DFT results

At the PBEsol level, RbAgF2 (rubidium silver fluoride) in R-3m, No. 166 shows an electron effective mass m* of 0.96 m_e.

According to r²SCAN, RuBiSe in P21/c has an electron effective mass m* of 0.49 m_e.

At the BEEF-vdW level, Ba2AuAs (barium gold arsenide) in R-3m, No. 166 shows an electron effective mass m* of 0.33 m_e.

At the r²SCAN level, AuVO3 in Cm shows an electron effective mass m* of 0.92 m_e.

At the PBEsol level, Mg5HgO6 (magnesium mercury oxide) in P2/m, No. 10 shows an electron effective mass m* of 0.29 m_e.

At the mBJ level, Mg6S3OSe2 in P1, No. 1 shows an electron effective mass m* of 0.34 m_e.

At the LDA level, BaAl2Se4 (barium aluminum selenide) in Ama2, No. 40 shows an electron effective mass m* of 0.23 m_e.

According to N12, CaAl2B2O7 in R32, No. 155 has an electron effective mass m* of 0.59 m_e.

According to EV93, SrGe2Br6 in C2/m, No. 12 (remark: doubtful) has an electron effective mass m* of 0.69 m_e.

According to HSE06, BeHg4Se5 (beryllium mercury selenide) in I-4, No. 82 has an electron effective mass m* of 0.05 m_e.

According to PBEsol, CsY2TlS4 (cesium yttrium thallium sulfide) in P-6m2, No. 187 has an electron effective mass m* of 0.73 m_e.

According to MS2, BaPtSe6 (barium platinum selenide) in P-1, No. 2 (remark: doubtful) has an electron effective mass m* of 0.50 m_e.

According to r²SCAN, Al6WO12 (aluminum tungsten oxide) in R-3, No. 148 (remark: doubtful) has an electron effective mass m* of 6.51 m_e.

At the r²SCAN+D3(BJ)-ATM level, YAlO3 in Imma shows an electron effective mass m* of 0.77 m_e.

According to r²SCAN+D3(BJ), Rb2PN5 in Fmmm, No. 69 has an electron effective mass m* of 1.07 m_e.

At the r²SCAN level, Na2TlBiBr6 (sodium thallium bismuth bromide) in R3, No. 146 shows an electron effective mass m* of 1.26 m_e.